r2SCAN+rVV10 run on a free-standing (101) film of 8 cation layers cut from non-polar orthorhombic (Pbcn) ZrO2, indexed on a 5.0 × 5.6 × 5.2 Å cell, with 3 H2O taken up on each face per 41 Å² cell (remark: not checked against measurements; the Pbcn crystal isn't quite a minimum) finished: interlayer relaxation between cation layers 1 and 2 relative to the bulk (numbered from the surface, averaged over both faces) = -14.5 %, interlayer relaxation between cation layers 2 and 3 relative to the bulk (numbered from the surface, averaged over both faces) = 10.9 %, interlayer relaxation between cation layers 3 and 4 relative to the bulk (numbered from the surface, averaged over both faces) = -11.6 %, interlayer relaxation between cation layers 4 and 5 relative to the bulk (numbered from the surface, averaged over both faces) = 10.4 %
r2SCAN+rVV10 run on vacuum-separated HfO₂ (101) slab containing 5 cation planes and constructed from the tetragonal structure (space group P42/nmc), indexed on a 3.6 × 3.6 × 5.2 Å cell, with 4 × (O replaced by NH) on each face per 45 Å² cell (remark: not checked against measurements; it may have no barrier to the lower form; only metastable) finished: interlayer relaxation between cation layers 1 and 2 relative to the bulk (numbered from the surface, averaged over both faces) = -1.3 %, interlayer relaxation between cation layers 2 and 3 relative to the bulk (numbered from the surface, averaged over both faces) = -0.3 %
r2SCAN+rVV10 run on freestanding (001)-oriented monoclinic Hf₀.₅Zr₀.₅O₂ (P21/c) thin film with a thickness of 6 cation layers, Hf and Zr in alternate planes, in-plane lattice relaxed, with areas as cut, bare (remark: this method missed its lab check; the film left that phase as it relaxed, and what it became depends on the search) finished: interlayer relaxation between cation layers 1 and 2 relative to the bulk (numbered from the surface, averaged over both faces) = -6.6 %, interlayer relaxation between cation layers 2 and 3 relative to the bulk (numbered from the surface, averaged over both faces) = 9.8 %, interlayer relaxation between cation layers 3 and 4 relative to the bulk (numbered from the surface, averaged over both faces) = -7.2 %
r2SCAN+rVV10 run on a free-standing (001) film of 3 cation layers cut from α-PbO2-type (Pbcn) GeO2, indexed on a 4.3 × 5.3 × 4.8 Å cell, bare (remark: this method missed its lab check; it may have no barrier to the lower form; only metastable) finished: interlayer relaxation between cation layers 1 and 2 relative to the bulk (numbered from the surface, averaged over both faces) = 2.2 %